Q: What does r2SCAN meta-GGA give for orthorhombic Zr2Ga3Al3 in Pmmm, #47?
A: The 4d-projected local density of states at the Fermi level per eV per zirconium atom is 0.76, the 4s-projected local density of states at the Fermi level per eV per gallium atom is 0.10, the 4p-projected local density of states at the Fermi level per eV per gallium atom is 0.24 and the 3p-projected local density of states at the Fermi level per eV per aluminum atom is 0.20.